## YNiIn (P-62m)
AM05 results
volume: 19.5 Å³/atom